DFT-r2SCAN predicts that a defect pair of lanthanum incorporated on the hafnium sublattice and niobium incorporated on the hafnium sublattice in baddeleyite-type HfO2 (in the q = 0 charge state) (remark: such values missed their lab check) has an O 1s E_B(defective) − E_B(pristine) in the initial-state picture for an atom 0.7 Å from the defect centre of 0.44 eV, an O 1s E_B(defective) − E_B(pristine) in the initial-state picture for an atom 2.4 Å from the defect centre of 0.31 eV, an initial-state contribution to the O 1s XPS binding-energy shift from the pristine crystal, averaged over 2 atoms 2.5 Å from the defect centre of -0.29 eV, an O 1s E_B(defective) − E_B(pristine) in the initial-state picture for an atom 2.8 Å from the defect centre of 0.11 eV, an O 1s E_B(defective) − E_B(pristine) in the initial-state picture for an atom 2.9 Å from the defect centre of 0.65 eV and an initial-state O 1s BE shift vs. pristine bulk (one atom at 3.0 Å from the defect center, lower-valued of 2 distinct environments there) of -0.15 eV.